Computed values

silver gold tin antimonide (AgAuSn2Sb2) [Pca21] was studied in r2SCAN, where its density of states N(E) averaged over approximately EF ± 0.4 eV equals 0.323 states/eV per atom. Within r2SCAN, the (11-20) surface of MgRh3In2 intermetallic [P-3m1] (film thickness 8.9 Å) is found to have a ⟨dNN⟩ of 2.692 angstrom, a slab thickness d between the centres of the outermost atoms of 6.971 angstrom and a separation of the closest pair of atoms of 2.660 angstrom.